| Crystal | System | Theory | Remark | Long-range E_m from the lowest-energy site in the +2 charge state [eV] |
|---|---|---|---|---|
| vacant O site in amorphous In–Ga–Zn oxide (In:Ga:Zn = 2:1:3) | 162-atom supercell, sample 1 | HSE06 | a learned potential made the glass; not checked against measurements; corrected for the glass's own relaxation | 1.73 |